Within Meep, on r2SCAN+rVV10, Zn<sub>3</sub>Ru<sub>8</sub>Te<sub>19</sub> (space group No. 31) (gap: own, wavelength: 365, period: 100, width: 30, height: 150) is found to have a wire grid polarizer contrast ratio at 365 nm of 46.6 dB and a transmission of the wire grid at 365 nm of 61 %.

Within Ziman's formula (on r2SCAN's electron-phonon coupling, with PBEsol's spin-orbit correction), Hf<sub>4</sub>CN<sub>3</sub> (space group No. 221) (spin-orbit: if heavy) is found to have a temperature coefficient of the phonon-limited resistivity at room temperature (r2SCAN, with any spin-orbit correction) of 0.423 % per K.

Within DFT-r2SCAN, Ra<sub>2</sub>HgSn (space group No. 51) is found to have a mean free path above which phonons carry half of the heat at room temperature (Boltzmann transport, r²SCAN) of 5.5 nm and a four-phonon contribution to the total scattering rate of heat-carrying phonons at room temperature (BTE, r2SCAN) of 18.2 %.

LiCa<sub>3</sub>Ni<sub>8</sub>O<sub>16</sub> (space group No. 1) was studied in DFT-r2SCAN, where its magnetization M equals 0.25 μB/atom.